DFT results

formula & space group & theory & formation energy [eV per atom] \\
\hline
Al2TeSe & P-6m2 & LDA & -0.51 \\